r2SCAN+rVV10 predicts that the band of the bend of OH bonded to Hf and Si (the lower in wavenumber of 2 such; one mode per cell) at the reacting site before the step (O)2HfCl2* + H2O → (O)2HfCl(OH)* + HCl (earlier: HfCl4 binds at O-H and loses Cl as HCl, then the grafted group loses Cl as HCl to another O-H) on OH-terminated amorphous SiO2 (4.1 OH nm⁻²) (simulation cell of 1.5 nm²) (remark: such values missed their lab check in r2SCAN+rVV10; one small patch, and a learned potential made the glass; less sure, as it couples to atoms that were held) has a vibrational frequency in the harmonic approximation of 504 cm^-1 and a harmonic vibrational frequency upon H-to-D isotopic substitution of 380 cm^-1.